DFT results

Task: estimate the r2SCAN meta-GGA result for a neutral Ag-on-Zn antisite in MgAg3ZnGa [P21/m] (36-atom cell).
Answer: DOS within ~0.4 eV of EF 0.249 states/eV per atom

Task: estimate the HSE06 hybrid DFT result for B substituting for N in InZr2N MAX phase (1 out of 8).
Answer: DOS within ~0.4 eV of EF 0.319 states/eV per atom

Task: estimate the r2SCAN meta-GGA result for rhombohedral ZnNiPdBa [R3m].
Answer: DOS within ~0.4 eV of EF 0.529 states/eV per atom

Task: estimate the r2SCAN meta-GGA result for orthorhombic Mo3Ti2Si3 [Ibam].
Answer: DOS within ~0.4 eV of EF 0.587 states/eV per atom

Q: What does HISS give for neutral antisite Al on the Cu sublattice in hexagonal AlCu3 [P63/mmc] (periodic cell with 24 atoms)?
A: The DOS within ~0.4 eV of EF is 0.222 states/eV per atom.

Task: estimate the DFT (PBEsol) result for neutral antisite Ti on the Hf sublattice (site 1 of 3) in triclinic Ti2Hf5C7 [P-1] (periodic cell with 42 atoms).
Answer: DOS within ~0.4 eV of EF 0.158 states/eV per atom

Task: estimate the DFT (PBEsol) result for Pb substituting for Ga (next to 1 P and 3 Sb) in monoclinic Ga4InP2Sb3 [Cm] (1 out of 12).
Answer: DOS within ~0.4 eV of EF 0.155 states/eV per atom

Task: estimate the r2SCAN meta-GGA result for orthorhombic CuAgIr4 [Amm2].
Answer: DOS within ~0.4 eV of EF 1.125 states/eV per atom

Task: estimate the r2SCAN meta-GGA result for orthorhombic Pd2B [Pnnm].
Answer: DOS within ~0.4 eV of EF 0.253 states/eV per atom

Task: estimate the HSE06 hybrid DFT result for As substituting for Si (site 6 of 8) in rhombohedral Ni3Co2Mo2Si8 [R3m] (1 out of 24).
Answer: DOS within ~0.4 eV of EF 0.321 states/eV per atom

Q: What does r2SCAN meta-GGA give for a neutral La-on-Pd antisite (site 3 of 3) in La2PtPd5 [Pbam] (32-atom cell)?
A: The DOS within ~0.4 eV of EF is 0.235 states/eV per atom.

Q: What does HSE06 hybrid DFT give for Zn substituting for Ga in hexagonal GaCo4La [P-6m2] (1 out of 6) (remark: doubtful: the cells may be in different spin or electronic states, so their differences needn't come from the stated change)?
A: The DOS within ~0.4 eV of EF is 0.405 states/eV per atom, the spin polarization near the Fermi level is -29.51 %, the total magnetization of the cell is 36.56 Bohr magnetons and the maximum site-projected spin moment is 1.924 Bohr magnetons.

Q: What does vdW-DF3-opt1 give for Sc substituting for Zr (6-fold site) in hexagonal zirconium monoxide [P-62m] (Sc doping level: 11.1%)?
A: The DOS within ~0.4 eV of EF is 0.178 states/eV per atom.

Q: What does DFT-LDA give for Ge substituting for As (next to 3 Hf and 3 Y) in rhombohedral Hf3Y5As8 [R-3m] (1 out of 16)?
A: The DOS within ~0.4 eV of EF is 0.296 states/eV per atom.

Task: estimate the DFT (PBEsol) result for a neutral Sr vacancy defect (14-fold site) in tetragonal IrSr5Ba4 [I4/mmm] (periodic cell with 30 atoms).
Answer: DOS within ~0.4 eV of EF 1.204 states/eV per atom

Q: What does r²SCAN+rVV10 give for monoclinic In5Co2Zr2Hf2 [P2/m]?
A: The DOS within ~0.4 eV of EF is 0.483 states/eV per atom.